First-principles data

[r2SCAN] ZnGa2O4 [No. 148]: magnetic moment per atom = 0.0 Bohr magnetons per atom
[r2SCAN] Hf3TiN2 [C2/m]: formation energy from the elements = -1.3 eV per atom
[GW (G0W0 from r²SCAN)] CdInPS [R3m], start: r²SCAN: calculated electronic band gap = 1.6 eV
[RPBE] LaMg6Zn4 (0001) surface [No. 187], slab: large: chlorine adsorption energy calculated with the RPBE functional = -2.11 eV, DFT-RPBE OH adsorption energy = -1.83 eV, RPBE adsorption energy difference ΔE_Cl − ΔE_OH = -0.277 eV